Computed values

Q: What does HISS give for a regular Si-Si bond with added 2 Cl near the interface of SiO2 on Si(001) (model 2) (1.9 Å into the Si from interface 1) (remark: one site in one model; shallow levels aren't counted; its depth differs with its charge)?
A: The stable charge across the gap of Si is 0.00 e.

Task: estimate the TASK result for a Si dangling bond (backed by three Si, a centre of the Pb family) with added SH near the interface of (001) silicon with a Si4O5N2 overlayer (0.9 Å into the Si from interface 1) (remark: one site in one model; shallow levels aren't counted; a lower structure may be missing).
Answer: stable charge across the gap of Si 0.00 e